DFT results

Mo(110), with half a layer of O in threefold hollows (2×1), Al atom (in C2H6Al; bonded to 2 C, and to 2 O of the surface) of reacted AlMe3 (split into C2H6Al (on O) and CH3 (on Mo)), coverage 0.89 per nm² / r2SCAN ΔSCF on r2SCAN+rVV10 geometries (remark: its lab check passed, but had no case like this; its calibration, in a metal, may not carry over; other products may be lower) / Al 2p3/2 XPS peak position on a Fermi-referenced binding-energy scale calibrated with one measured line: 73.18 eV
bare α-Al2O3(0001), surface Al atom (bonded to 3 O, and to C of the adsorbate; 0.4 Å above the adsorbate-free surface's top heavy atom) beside intact adsorbed pyrrole, coverage 0.73 per nm² / HSE06 ΔSCF on r2SCAN+rVV10 geometries (remark: its calibration, in a metal, may not carry over) / Al 2p3/2 XPS peak position on a binding-energy scale zeroed at the adsorbate-free surface's vacuum level and calibrated with one measured line: 78.25 eV
RuAl(110) (clean surface), surface Al atom (bonded to 6 Ru and 2 Al, and to F of the adsorbate; 0.2 Å above the adsorbate-free surface's top heavy atom; one of 2 alike) beside intact adsorbed TiF4, coverage 1.00 × 10¹⁴ cm⁻² / r2SCAN ΔSCF on r2SCAN+rVV10 geometries (remark: its lab check passed, but had no case like this; its calibration, in a metal, may not carry over) / Al 2p3/2 XPS peak position on a Fermi-referenced binding-energy scale calibrated with one measured line: 72.36 eV
NiAl(110) (clean surface) / PBEsol ΔSCF on r2SCAN+rVV10 geometries (remark: its lab check passed, but had no case like this; its calibration, in a metal, may not carry over) / Al 2p3/2 XPS binding energy in the bulk interior, Fermi-level referenced and calibrated to a single measured line: 72.46 eV
α-cristobalite SiO₂(101) surface with 2.4 OSi(CH3)3 and 2.4 OH groups per nm², Al atom (bonded to 3 Cl, and to O of the surface) of intact adsorbed AlCl3, coverage 0.61 × 10¹⁴ cm⁻² / HSE06 ΔSCF on r2SCAN+rVV10 geometries (remark: its lab check passed, but had no case like this; one of several forms of this termination; its calibration, in a metal, may not carry over) / Al 2p3/2 XPS peak position on a binding-energy scale zeroed at the adsorbate-free surface's vacuum level and calibrated with one measured line: 80.28 eV
AlN(101̄0) (clean surface), surface Al atom (bonded to 3 N, and to Cl of the adsorbate; level with the adsorbate-free surface's top heavy atom; Al-N 1.79 to 1.92 Å, Al-adsorbate Cl 2.51 Å) beside reacted AlCl3 (split into AlCl2 (on Al and N) and Cl (on Al)), coverage 1.08 × 10¹⁴ cm⁻² / PBEsol ΔSCF on r2SCAN+rVV10 geometries (remark: its lab check passed, but had no case like this; its calibration, in a metal, may not carry over; other products may be lower) / Al 2p3/2 XPS peak position on a binding-energy scale zeroed at the adsorbate-free surface's vacuum level and calibrated with one measured line: 78.17 eV
clean Ru(0001), Al atom (bonded to 3 C, and to 3 Ru of the surface) of intact adsorbed AlMe3, coverage 0.99 × 10¹⁴ cm⁻² / RPBE ΔSCF on r2SCAN+rVV10 geometries (remark: its lab check passed, but had no case like this; its calibration, in a metal, may not carry over; at best metastable, as a reacted form is lower) / Al 2p3/2 XPS peak position on a Fermi-referenced binding-energy scale calibrated with one measured line: 72.63 eV
clean Al(111), surface Al atom (bonded to 8 Al, and to O of the adsorbate; 0.2 Å above the adsorbate-free surface's top heavy atom) beside the adsorbed product of the step MoO2Cl2 → MoO2Cl* + Cl*, coverage 0.91 × 10¹⁴ cm⁻² / PBEsol ΔSCF on r2SCAN+rVV10 geometries (remark: its lab check passed, but had no case like this; not fully relaxed in its magnetic state; the product may have lower forms) / Al 2p3/2 XPS peak position on a Fermi-referenced binding-energy scale calibrated with one measured line: 72.88 eV / aluminum 2p3/2 core-electron binding energy shift (ΔCEBE) from the same level in the substrate: 0.24 eV